crystal	system	method	remark	result
CoCp(CO)2 adsorbed on α-quartz SiO2(0001) with 9.7 geminal silanols per nm²	coverage 0.70 per nm², intact	r2SCAN+rVV10	this method missed its lab check	adsorption energy (negative if bound) -0.54 eV
hydrogen adatom on the clean GaSb (110) surface	adsorbate loading of 0.63 per nm²	rev-vdW-DF2//r2SCAN+rVV10	the same calculation in r2SCAN+rVV10 missed its lab check; a self-trapped state could be lower; the gap nearly closes, so it's sensitive to the cell and method	adsorption energy (negative if bound) -1.98 eV; adsorption energy (against half a free H2 molecule) 0.45 eV
ZrI4 adsorbed on Si-terminated ZrSi2(021) (axes c < a < b)	-	RPBE//rev-vdW-DF2	the same calculation in rev-vdW-DF2 missed its lab check; some starts fell apart, so it may be short-lived	adsorption energy (negative if bound) -0.61 eV; formation energy (against Zr(s), HI(g) and H2(g)) -5.68 eV
ClF3 adsorbed on Si(100)-(2×1) with one NH2 and one H per dimer, all NH2 on the same side of the row	molecular adsorbate, areal density 0.85 nm⁻²	ωB97M-V//r2SCAN+rVV10	not checked against measurements; at best metastable, as a reacted form is lower in r2SCAN+rVV10	adsorption energy (negative if bound) -0.65 eV